clean RuAl(110), surface Ru atom (bonded to 6 Al and 4 Ru, and to Cl and Al of the adsorbate; 0.1 Å above the adsorbate-free surface's top heavy atom) beside reacted AlMeCl2 (split into CH3AlCl (on Ru) and Cl (on Al and Ru)), surface coverage 1.00 nm⁻² by r2SCAN ΔSCF on r2SCAN+rVV10 geometries (remark: its lab check passed, but had no case like this; other products may be lower) => core-level Ru 3d5/2 binding-energy shift (relative to the substrate's own line) 0.14 eV, initial-state part of the Ru 3d5/2 shift (relative to the substrate's own line) 0.20 eV, final-state (screening) part of the Ru 3d5/2 shift (relative to the substrate's own line) -0.06 eV